DFT results

We ran GGA-PBEsol on a C substitutional on N in θ-tantalum nitride (1/18 substitution) and found that its substitutional energy is 1.87 eV.

We ran r²SCAN on monoclinic Cd₃S₂Te (No. 12) and found that its average distance between Te and its 6 nearest neighbours is 2.986 angstrom.

We ran PBE+D3(BJ) on a sheet of In2SeS (P63mc) (3 layers) and found that its cleaving energy is 0.31 J/m^2.

We ran GGA-PBE on Pd3AuInSn (P3m1) and found that its N(E) within ~0.4 eV of E_F is 0.393 states/eV per atom.

We ran PET-MAD-S 1.6 (machine-learned potential) on the (112̄0) trigonal C₃GeSi₃Sn surface (No. 156) (8.3 Å thick) and found that its surface formation energy is 1.04 J/m^2.

We ran GGA-PBE on the (010) orthorhombic PtSiZr surface (No. 62) (5.9 Å thick) and found that its E_vac − E_F is 4.39 eV.

When orthorhombic HZO (No. 65) is calculated with GGA-PBEsol, the unit-cell edge length a is 6.827 angstrom, the length of lattice vector b is 6.842 angstrom and the lattice constant c is 3.220 angstrom.

We ran MACE-MPA-0 (machine-learned potential) on the (110) surface of TiNbRu2 (P4/mmm) (4.3 Å film) and found that its surface formation energy is 2.12 J/m^2.

We ran GGA-PBE on the (110) surface of W2CoNi (Pmmm) (4.3 Å film) and found that its surface formation energy is 2.46 J/m^2.

We ran SevenNet-l3i5 (machine-learned potential) on a nanosheet of OPb₂S (remark: doubtful: the cell and its end members may not have kept one structure) and found that its mixing energy relative to isostructural PbO and PbS sheets is 262.0 meV per atom.

When the (100) orthorhombic LaNiSiZn surface (No. 65) (4.2 Å thick) is calculated with MACE-MPA-0 (machine-learned potential), the surface formation energy is 1.06 J/m^2.

When MgZn5Al4N8 (C2) is calculated with GGA-PBEsol, the atomic volume is 12.6 A^3/atom.

When rhombohedral As₃Ga₂In₂Sb (No. 160) is calculated with GGA-PBEsol, the atomic volume is 26.9 A^3/atom.

We ran PET-OMAD-S+D3(BJ) (machine-learned potential) on a P substitutional on S in trigonal SSe₃SnZr (No. 156) (1/4 substitution) and found that its substitutional energy is 2.39 eV.

We ran GGA-PBEsol on the (010) orthorhombic AsNb₂P surface (No. 44) (6.8 Å thick) and found that its surface formation energy is 2.68 J/m^2.

When cubic Cd₄Se₃Te (No. 215) is calculated with HSEsol, the calculated bandgap is 1.21 eV.